DFT results

We ran r2SCAN on Cl_Cu at the unstable stacking fault along the 1/6[11-2] slip path on (111) in Cu [Fm-3m, No. 225] (remark: not checked against measurements) and found that its segregation energy at the site closest to the fault plane (negative = bound) is -0.219 eV and its Δγ per 1% of sites (dilute random solution estimate) is -12.7 mJ/m².

We ran HSE06 on r2SCAN geometries (VASP) on Ge on Si's site at the intrinsic stacking fault on (111) in SiC [F-43m] (charge 0) (remark: not checked against measurements) and found that its segregation energy at the site closest to the fault plane (negative = bound) is -0.007 eV and its segregation energy at the lowest-energy site near the fault (negative = bound) is -0.017 eV.

We ran RPBE on r2SCAN geometries on V substituting for Ru at the (111) coherent twin boundary in Ru [Fm-3m, No. 225] (remark: not checked against measurements; the reference site may not be converged) and found that its segregation energy at the site closest to the fault plane (negative = bound) is -0.106 eV.

When Co/Si-terminated CoSi(100) with one Co atom 3.0 Å below the surface replaced by Sn is calculated with rev-vdW-DF2 (remark: this method missed its lab check on pure metals; metastable, as a structure with a displaced host atom lies over 1 eV lower), the impurity segregation energy, E(this site) − E(same site type 4.3 Å deep) is -0.80 eV.